Computed values

With r2SCAN meta-GGA, we obtain for RbNH2SO3 in Pbca a maximum phonon wavenumber of 3448 cm^-1, a highest zone-center longitudinal optical phonon frequency of 3448 cm^-1, an average phonon frequency ⟨ω⟩ of 783 cm^-1, a θ_D (from mean phonon frequency) of 1501 K, a largest frequency gap in the phonon band structure of 1731 cm^-1 and a phonon zero-point energy E_ZP of 145.6 meV per atom.
With r²SCAN+rVV10, we obtain for AlIn2AsSe3 in Cm a maximum phonon wavenumber of 429 cm^-1, a highest zone-center longitudinal optical phonon frequency of 429 cm^-1, an average phonon frequency ⟨ω⟩ of 164 cm^-1, a θ_D (from mean phonon frequency) of 315 K, a largest frequency gap in the phonon band structure of 63 cm^-1 and a phonon zero-point energy E_ZP of 30.5 meV per atom.
With r2SCAN meta-GGA, we obtain for NbBi6O12 in R-3 (remark: has imaginary modes; may be too low, without LO-TO splitting) a maximum phonon wavenumber of 743 cm^-1.
With r2SCAN meta-GGA, we obtain for NaO3 in Imm2 a maximum phonon wavenumber of 1101 cm^-1, an average phonon frequency ⟨ω⟩ of 347 cm^-1, a θ_D (from mean phonon frequency) of 666 K, a largest frequency gap in the phonon band structure of 373 cm^-1, a phonon zero-point energy E_ZP of 64.6 meV per atom and a heat capacity per unit mass at constant volume and 298 K of 1.09 J/(g K).
Calculations on Sr3MnTiO7 in I4mm with r²SCAN+U yield a maximum phonon wavenumber of 858 cm^-1, a highest zone-center longitudinal optical phonon frequency of 712 cm^-1, an average phonon frequency ⟨ω⟩ of 314 cm^-1, a θ_D (from mean phonon frequency) of 602 K, a largest frequency gap in the phonon band structure of 29 cm^-1 and a phonon zero-point energy E_ZP of 58.3 meV per atom.
Calculations on CsAsOF4 in P21/c with r2SCAN meta-GGA yield a maximum phonon wavenumber of 761 cm^-1, an average phonon frequency ⟨ω⟩ of 321 cm^-1, a θ_D (from mean phonon frequency) of 615 K, a largest frequency gap in the phonon band structure of 48 cm^-1, a phonon zero-point energy E_ZP of 59.6 meV per atom and a heat capacity per unit mass at constant volume and 298 K of 0.457 J/(g K).
Calculations on In2CdSe4 in P-42m with r²SCAN+rVV10 yield a maximum phonon wavenumber of 239 cm^-1, a highest zone-center longitudinal optical phonon frequency of 237 cm^-1, an average phonon frequency ⟨ω⟩ of 132 cm^-1, a θ_D (from mean phonon frequency) of 254 K, a largest frequency gap in the phonon band structure of 15 cm^-1 and a phonon zero-point energy E_ZP of 24.6 meV per atom.
With r2SCAN meta-GGA, we obtain for ilmenite-type MgNaCl3 a maximum phonon wavenumber of 363 cm^-1, a highest zone-center longitudinal optical phonon frequency of 363 cm^-1, an average phonon frequency ⟨ω⟩ of 174 cm^-1, a θ_D (from mean phonon frequency) of 334 K, a largest frequency gap in the phonon band structure of 0 cm^-1 and a phonon zero-point energy E_ZP of 32.4 meV per atom.
With r²SCAN+rVV10, we obtain for AgYSrTe2Se in Cmcm a maximum phonon wavenumber of 197 cm^-1, a highest zone-center longitudinal optical phonon frequency of 197 cm^-1, an average phonon frequency ⟨ω⟩ of 107 cm^-1, a θ_D (from mean phonon frequency) of 205 K, a largest frequency gap in the phonon band structure of 0 cm^-1 and a phonon zero-point energy E_ZP of 19.8 meV per atom.
With r²SCAN+U+rVV10, we obtain for W6PCl17 in C2 a maximum phonon wavenumber of 410 cm^-1, a highest zone-center longitudinal optical phonon frequency of 410 cm^-1, an average phonon frequency ⟨ω⟩ of 196 cm^-1, a θ_D (from mean phonon frequency) of 377 K, a largest frequency gap in the phonon band structure of 42 cm^-1 and a phonon zero-point energy E_ZP of 36.5 meV per atom.
With r²SCAN+rVV10, we obtain for Cr4MnZnTe8 in F-43m (remark: may be too low, without LO-TO splitting) a maximum phonon wavenumber of 257 cm^-1.
With r2SCAN meta-GGA, we obtain for Ir7Ni in Fm-3m a maximum phonon wavenumber of 212 cm^-1, an average phonon frequency ⟨ω⟩ of 148 cm^-1, a θ_D (from mean phonon frequency) of 284 K, a largest frequency gap in the phonon band structure of 0 cm^-1, a phonon zero-point energy E_ZP of 27.5 meV per atom and a heat capacity per unit mass at constant volume and 298 K of 0.136 J/(g K).
With r2SCAN meta-GGA, we obtain for Ti2Tb2O5S2 in I4/mmm a maximum phonon wavenumber of 1027 cm^-1, a highest zone-center longitudinal optical phonon frequency of 1027 cm^-1, an average phonon frequency ⟨ω⟩ of 312 cm^-1, a θ_D (from mean phonon frequency) of 598 K, a largest frequency gap in the phonon band structure of 54 cm^-1 and a phonon zero-point energy E_ZP of 58.0 meV per atom.
With r2SCAN meta-GGA, we obtain for γ-AlH3 a maximum phonon wavenumber of 2148 cm^-1, a highest zone-center longitudinal optical phonon frequency of 2148 cm^-1, an average phonon frequency ⟨ω⟩ of 921 cm^-1, a θ_D (from mean phonon frequency) of 1766 K, a largest frequency gap in the phonon band structure of 153 cm^-1 and a phonon zero-point energy E_ZP of 171.2 meV per atom.
Calculations on CrV3Se6 in P-1 with r2SCAN meta-GGA (remark: may be too low, without LO-TO splitting) yield a maximum phonon wavenumber of 281 cm^-1.
Calculations on Ba4OCl6 in P63mc with r²SCAN+rVV10 yield a maximum phonon wavenumber of 374 cm^-1, a highest zone-center longitudinal optical phonon frequency of 374 cm^-1, an average phonon frequency ⟨ω⟩ of 139 cm^-1, a θ_D (from mean phonon frequency) of 266 K, a largest frequency gap in the phonon band structure of 95 cm^-1 and a phonon zero-point energy E_ZP of 25.8 meV per atom.